r2SCAN+D4 predicts that SiOS(010) surface [P212121] has a surface energy of 1.2 J m⁻².